Computed values

crystal, space group, system, functional, remark, result
tetragonal GeO2, -, "Cr_Ge, charge -1, spin 3/2, about D2h symmetry, nucleus: Ge with 6 O at 1.86 to 1.94 Å, 3.41 Å from the atom with the most spin, mean of 4 alike", r2SCAN on HSE06 geometries, the isotropic part lacks core polarization, isotropic ⁷³Ge hyperfine constant -2.12 MHz; ⁷³Ge dipolar hyperfine constant T (A∥ = a_iso + 2T) -0.10 MHz
Al3Hf, "I4/mmm, no. 139", "N_i-V_Hf, TiAl3 prototype, Pearson symbol tI8", DFT-r2SCAN, not checked against measurements, defect formation energy relative to the lowest-energy N site at the Al-rich limit where a native defect becomes spontaneous 0.15 eV; defect formation energy relative to the lowest-energy N site at the Hf-rich limit where a native defect becomes spontaneous 2.58 eV; ΔE_f relative to the most stable N site (midpoint chemical potentials) 1.36 eV
Mg substituting for Ga near the interface of Al2O3 on GaN(0001), -, "interface 1 (Al2O3 on Ga-polar GaN(0001)), 3.5 Å into the GaN", HISS, one site in one model; involves a charge at which the stack's own anions bond to each other; the same calculation in HSE06 missed its lab check, +1/-1 trap level above the GaN valence band edge 0.83 eV
clean GaSb (110), -, "reaction Te (adatom) + Sb (top layer) → Te (top layer) + Sb (adatom) (incorporation of an adatom), periodic surface cell, 1.58 nm²", rev-vdW-DF2//r2SCAN+rVV10, not checked against measurements, ΔE_inc (negative if favourable) -0.32 eV
"amorphous multicomponent oxide with In, Ga and Zn cations in a mole ratio of 1:1:2", -, "O atom (bonded to 4 Zn; 3.82 Å from the defect) at an O vacancy (charge 0; the missing O was bonded to 2 Ga and 1 Zn; nearest metals Zn at 1.5 Å, Ga at 1.8 Å, Ga at 2.1 Å, Zn at 3.1 Å and Zn at 3.3 Å)", DFT-r2SCAN, such values missed their lab check; a learned potential made the glass; includes a lasting rearrangement of the glass, NQCC C_Q for ¹⁷O -2.69 MHz; quadrupolar asymmetry parameter η_Q 0.67
otherwise clean GaAs(111)B-2×2, -, "reaction C2H5* → H* + C2H4(g) (β-hydride elimination; the group's β H atom goes to a surface As atom that is bonded to its site) at two atoms of one trimer (As-C2H5 and bare As), periodic surface cell, 1.66 nm²", rev-vdW-DF2//r2SCAN+rVV10, not checked against measurements; a higher saddle may lie on the way; other bonds change too; the forward barrier counts from a state in which a bond has already changed; the saddle covers only part of the step; the surface rearranged as it relaxed, reaction barrier referenced to the starting point of the path 1.58 eV; reverse activation energy from the adsorbed products 0.52 eV
amorphous In-Zn mixed oxide with a molar In-to-Zn ratio of 2:1, -, "In atom (neighbours O at 2.01, 2.07, 2.11 and 2.44 Å; H at 1.82 Å; nearest metal Zn at 2.97 Å; 1.82 Å from the defect) at an O vacancy holding one H (charge 0; as H on metal; the missing O was bonded to 3 In; nearest metals In at 2.1 Å, In at 2.2 Å, In at 2.8 Å, In at 2.9 Å and In at 3.5 Å)", DFT-r2SCAN, not checked against measurements; a learned potential made the glass; the structure isn't a minimum in HSE06; this method's Ga and In couplings were 30 to 70% too small in two measured radicals; the isotropic part lacks core polarization; this form is never the stable one in HSE06, isotropic ¹¹⁵In HFCC 64.8 MHz; weakest principal hyperfine coupling to the indium-115 nucleus 60.3 MHz; intermediate-magnitude principal value of the ¹¹⁵In hyperfine tensor 60.8 MHz; ¹¹⁵In HFCC (largest-magnitude principal component) 73.3 MHz
Li on Ni's site in amorphous Ni50Ta50, -, mean over sites, RPBE on r2SCAN geometries, the same calculation in r2SCAN missed its lab check; a learned potential made the glass; some hops end in hardly any well; only 2 sites gave a value; sites were chosen for an easy hop of the host's atom, "E_a(vacancy hop) − E_a(Ni self-hop), from barrier difference minus vacancy binding -0.08 eV"
ferroelectric t-PbZr0.5Ti0.5O3(001) (P4mm) between (001)-oriented silver plates with no voltage across them, -, "16 cation planes thick, ending in (Zr,Ti)O2 below and PbO above, ordered alloy, fcc Ag strained to fit the film, single domain, polarized away from the top interface, planes counted from the interface that the polarization points away from", r2SCAN+rVV10, not checked against measurements; an interface reacted, layer-resolved out-of-plane cation–anion polar shift (cation layer 7) 0.42 Å; layer-resolved out-of-plane cation–anion polar shift (cation layer 8) 0.31 Å; layer-resolved out-of-plane cation–anion polar shift (cation layer 9) 0.42 Å; layer-resolved out-of-plane cation–anion polar shift (cation layer 10) 0.31 Å; layer-resolved out-of-plane cation–anion polar shift (cation layer 11) 0.42 Å; layer-resolved out-of-plane cation–anion polar shift (cation layer 12) 0.31 Å
BeO, "P6_3mc, no. 186", "wurtzite, uniaxial tension along [0001], all other stress components relaxed", DFT-r2SCAN, -, strain perpendicular to both the pulling direction and [2-1-10] at 1% axial extension -0.1 %; strain perpendicular to both the pulling direction and [2-1-10] at 2.5% axial extension -0.3 %; strain perpendicular to both the pulling direction and [2-1-10] at 5% axial extension -0.6 %; strain perpendicular to both the pulling direction and [2-1-10] at 7.5% axial extension -0.8 %; strain perpendicular to both the pulling direction and [2-1-10] at 8.8% axial extension -0.8 %; strain perpendicular to both the pulling direction and [2-1-10] at 10% axial extension -0.9 %
reaction TiI4(gas) + 6 SiHCl3(gas) ⟶ TiSi2(solid) + 4 SiCl3I(gas) + 6 HCl(gas), -, -, rev-vdW-DF2, "this method missed its lab check, putting depositions too far uphill", ΔE_rxn (electronic) 4.92 eV; Gibbs free energy of reaction at 200 °C and 1 bar partial pressure of each gas 3.14 eV; Gibbs free energy of reaction at 300 °C and 1 bar partial pressure of each gas 2.79 eV; Gibbs free energy of reaction at 400 °C and 1 bar partial pressure of each gas 2.44 eV
HfZrO4, "Pc, no. 7", "Al_Zr-Ta_Hf, polar orthorhombic phase, Hf and Zr in alternate (001) planes, charge +1, spin 1/2, about C1 symmetry, nucleus: Zr with 7 O at 2.04 to 2.30 Å, 3.67 Å from the atom with the most spin", r2SCAN on HSE06 geometries, "a lower, rearranged state exists", Voronoi spin population of the atom -0.001 electrons
amorphous Al2O3 on amorphous SiO2, -, Al atom (bonded to 3 O at 1.79 to 1.89 Å and 1 Al at 2.73 Å; 1.5 Å from the defect's centre; 2.1 Å into the amorphous Al2O3 from the interface) at an O vacancy (charge 0; 2.6 Å into the amorphous Al2O3 from the interface) in a stack, HSE06 ΔSCF, atoms' shifts narrowly missed their lab check; one small model of the interface; the frozen core made Al's shifts 12% off in test molecules, Al 2p core-level shift relative to the same atom in the defect-free structure -0.97 eV
BaTiO3 perovskite (2 Gd_Ba + 1 Ba vacancy per 8 f.u.), -, "lowest-energy arrangement identified, zero stress, space group P4mm", DFT-PBEsol, not checked against measurements; functionals give different forms of the perovskite cell, "ω_min of the optical phonons at Γ (39-atom cell, nonanalytic term excluded) 73 cm^-1; highest optical phonon frequency at q = 0 (39-atom cell, no non-analytical correction) 808 cm^-1"
freestanding (101)-oriented tetragonal Hf0.5Zr0.5O2 (P42/nmc) thin film with a thickness of 6 cation layers, -, "indexed on a 3.6 × 3.6 × 5.2 Å cell, Hf and Zr in alternate planes, bare, doped with 1 Ce for Hf per 45 Å² cell, dopants in the second cation layer", one-shot HSE06 on r2SCAN+rVV10 orbitals and geometries, not checked against measurements; the k-mesh can miss a band edge, "ionisation potential of the dopant-side surface 7.83 eV; ionization energy at the surface far from the dopants 7.89 eV; dopant-side electron affinity 3.30 eV; electron affinity (E_vac − E_C), far face 3.35 eV; calculated bandgap energy (counting any surface states) 4.54 eV"
amorphous In-Zn oxide (In:Zn = 1:3), -, "Zn atom (bonded to 4 O; 2.73 Å from the defect) at an O vacancy holding two H (charge 0; as two H on metals; the missing O was bonded to 4 Zn; nearest metals Zn at 1.7 Å, Zn at 2.0 Å, Zn at 2.5 Å, Zn at 3.1 Å and Zn at 3.4 Å)", DFT-r2SCAN, not checked against measurements; a learned potential made the glass; includes a lasting rearrangement of the glass; with the core hole its sign may differ, initial-state zinc 1s core-electron binding energy minus its mean value in the film without defects -0.21 eV; initial-state Zn 1s core-level binding energy shift relative to the same atom in the defect-free structure -0.15 eV
α-MoO3, Pnma, interstitial Cu, r2SCAN+rVV10 with HSE06 band edges, a lower state may be missing; such peaks were too low in GaN, photoluminescence peak energy for radiative recombination of a valence-band hole with the defect in charge state +1 1.01 eV
β-Si3N4, -, "Ti_Si-V_N, ground-state structure at each charge state q", DD-r2SCAN, not checked against measurements, Ω_rel at q = 0 1.4 Å³
alpha-Al2O3, -, "C_Al, charge state -1, free-carrier scattering neglected, directionally averaged", HSE06 (partly with r2SCAN force constants) + T-matrix and Boltzmann transport, the same calculation in r2SCAN missed its lab check on dopants that give free carriers; the defect's scattering is probably a little low, n_defect for a 10% reduction in κ_L at 300 K 2.9e+19 cm⁻³; n_defect for a 50% reduction in κ_L at 300 K 4.9e+20 cm⁻³
TaF adsorbed on C-precovered (9.3 nm⁻²) Al-terminated Al3Ta(110), -, cell cross-section 1.4 nm^2, rev-vdW-DF2, the surface itself rearranges; the layer rearranges into a lower form than its reference; an adsorbed state may be short-lived; the layer has a lower arrangement that the search missed; the search may have missed a lower arrangement of the layer; may include a further rebuilding of the surface, adsorption-induced work function change 0.44 eV; ω_max of the adsorbate (harmonic) 608 cm^-1
beta-Ga2O3, -, "Be_Ga-In_Ga, charge +1, spin 1, on the Ga site with 4 O at a mean 1.84 Å and the Ga site with 6 O at a mean 2.00 Å, about C1 symmetry, nucleus: Ga with 6 O at 1.91 to 2.11 Å, 4.19 Å from the atom with the most spin", DD-PBE0 on HSE06 geometries, the isotropic part lacks core polarization, isotropic hf interaction constant a of ⁶⁹Ga -16.3 MHz; dipolar hyperfine coupling T(⁶⁹Ga) (A∥ = A_iso + 2T) -0.17 MHz
gas-phase ligand exchange Sc(Me-amd)Cp2 + Si2H6 → ScHCp2 + CH3NC(CH3)N(CH3)SiH2SiH3, -, "Me-amd: N,N'-dimethylacetamidinate", transition-state theory with Eckart tunneling on r2SCAN-D4//ωB97X-D3(BJ), not checked against measurements, log10(k_∞/cm³ molecule⁻¹ s⁻¹) at 100 °C -30.1; log10(k_∞/cm³ molecule⁻¹ s⁻¹) at 200 °C -25.5; log10(k_∞/cm³ molecule⁻¹ s⁻¹) at 300 °C -22.8; log10(k_∞/cm³ molecule⁻¹ s⁻¹) at 400 °C -21.6
amorphous SiO2 with 4.1 nm⁻² Si-CH3, -, "recoil ejection of Si(CH3) from the surface, T = 0 K, supercell area 1.45 nm², one trajectory following a 30.63 eV outward normal recoil of the whole Si(CH3) species, with its Si atom 2.25 Å deeper than the topmost atom and 3 Si–O bonds to the surface", r2SCAN molecular dynamics, a learned potential made the glass, potential energy change at 42.14 fs 16.09 eV
"hydroxylated hexagonal La2O3(0001), with 10.0 OH per nm²", -, "surface O atom (bonded to 2 La, and to Hf of the adsorbate; 0.2 Å below the adsorbate-free surface's top heavy atom) beside the adsorbed product of the step O-H* + Hf(NEtMe)4 → O-Hf(NEtMe)3* + HNEtMe, coverage 0.83 per nm²", HSE06 ΔSCF on r2SCAN+rVV10 geometries, "its lab check passed, but had no case like this; one of several forms of this termination; the surface is metastable, as it has a lower form; the substrate's O line converged slowly; the product may have lower forms; a little less sure, as it converged slowly", ΔBE(O 1s) vs. the substrate peak 0.66 eV
monoclinic ZrO2, P21/c, "Al on Zr's site next to Ta on Zr's site, charge -1, spin 1/2, about C1 symmetry, nucleus: O with 1 Al at 2.08 Å, 2 Zr at 2.15 to 2.46 Å and 1 Ta at 2.23 Å, 2.23 Å from the atom with the most spin", r2SCAN on HSE06 geometries, -, ¹⁷O quadrupolar coupling constant C_Q 1.69 MHz; Voronoi spin population of the atom 0.031 electrons
bixbyite In2O3, Ia-3, "As on O's site, charge +3, As relaxed off the site, like an interstitial beside a vacancy, no free-carrier scattering, 1e20 defects/cm³", PBEsol (partly with r2SCAN force constants) + T-matrix and Boltzmann transport, the same calculation in r2SCAN missed its lab check on dopants that give free carriers, average phonon-defect scattering rate at 0.5 THz due to the mass difference only 0.0045 ns⁻¹; average phonon-defect scattering rate at 1 THz due to the mass difference only 0.074 ns⁻¹; average phonon-defect scattering rate at 1.5 THz due to the mass difference only 0.41 ns⁻¹; average phonon-defect scattering rate at 2 THz due to the mass difference only 1.6 ns⁻¹; average phonon-defect scattering rate at 3 THz due to the mass difference only 5.5 ns⁻¹; average phonon-defect scattering rate at 4 THz due to the mass difference only 8.9 ns⁻¹
rutile GeO2 (P42/mnm) containing 7.5×10²⁰ cm⁻³ substitutional Ce on Ge sites (2.08% site fraction), -, "neutral dopant superlattice, lattice fixed at the undoped r2SCAN value, D_2h site, without SOC", TASK on r2SCAN geometries, "not checked against measurements; another form is close in energy, and other methods may prefer it", calculated mean energy of the Ce f level in the gap (above the valence band edge) 3.05 eV; calculated bottom of the Ce f level in the gap (above the valence band edge) 2.84 eV; calculated top of the Ce f level in the gap (above the valence band edge) 3.19 eV; filling of the Ce f level in the gap 0.0 %; share on Ce of the Ce f level in the gap 98 %
displacement of 2 H2O from [Cr(C2H4NO2)(H2O)4]²⁺(aq) by C2H4NO2⁻(aq) to form [Cr(C2H4NO2)2(H2O)2]⁺(aq), -, "ligand, in any protonation state: glycinate", ωB97M-V/C-PCM//B3LYP-D4 with no outer waters, the same calculation in ωB97M-V/SMD missed its lab check, log10 K_assoc at T = 25 °C 26.4
bare Pd(111) surface, -, "surface Pd atom (bonded to H and 9 Pd; level with the adsorbate-free surface's top heavy atom; one of 6 alike) beside reacted trisilylamine (split into H6NSi3 (on Pd) and 3 × H (on Pd)), surface concentration Γ = 0.95 nm⁻²", r2SCAN ΔSCF on r2SCAN+rVV10 geometries, "its lab check passed, but had no case like this; other products may be lower", "Pd 3d5/2 binding energy (referenced to the Fermi level, calibrated to one measured line) 335.07 eV; ΔBE(Pd 3d5/2) vs. the substrate peak -0.01 eV; ΔBE_initial(Pd 3d5/2) vs. substrate peak -0.29 eV; Pd 3d5/2 core-level shift from the substrate line (final-state part only) 0.28 eV"
"amorphous multicomponent oxide with In, Ga and Zn cations in a mole ratio of 3:1:2", -, "Zn atom (bonded to 5 O; 3.78 Å from the defect) (the higher in coupling of 2 such) at an O vacancy with one H 2.8 Å away (charge -1; as H on metal; the missing O was bonded to 2 In, 1 Ga and 1 Zn; the metals nearest to the vacant site are In at 1.5 Å, In at 2.1 Å, Zn at 2.2 Å, Ga at 2.2 Å and Ga at 3.4 Å)", HSE06 on r2SCAN geometries, "such values missed their lab check; a learned potential made the glass; metals trap two of the electrons, and in HSE06 such forms are almost never as stable as charge +1", ⁶⁷Zn quadrupole coupling C_Q (eQV_zz/h) -24.8 MHz
sinoite (Si2N2O), -, "Si-site vanadium, charge -2, spin 3/2, about C1 symmetry, nucleus: V with 1 O at 1.92 Å and 3 N at 2.04 to 2.05 Å, part of the defect and with the most spin", PBEsol on HSE06 geometries, "transition-metal guests' couplings missed their lab check; the orbital term is left out, and may be large", ⁵¹V isotropic HFCC -70.2 MHz; b(⁵¹V) (A_∥ = a + 2b) 8.65 MHz
aqueous-phase scission of the silicon–germanium bond in Si(GeH3)(OH)2-GeH3 (a molecular model for SiGe) by HF, -, "no added explicit waters, c(etchant) = 1 mol dm⁻³, adduct-free direct pathway", ωB97M-V/SMD//B3LYP-D4, this method missed its lab check; ωB97M-V's barriers for Ge and SiGe are far above those from measured etch rates, electronic part (gas phase) of the Gibbs activation barrier at 25 °C 122.9 kJ mol⁻¹; implicit solvation term in ΔG‡ (25 °C) 3.5 kJ mol⁻¹; ΔZPVE term in ΔG‡ (25 °C) -1.6 kJ mol⁻¹; finite-temperature enthalpy correction to the Gibbs free energy barrier (without ZPVE) at 25 °C -3.1 kJ mol⁻¹; entropy term (-TΔS) of the free energy barrier at 25 °C 34.9 kJ mol⁻¹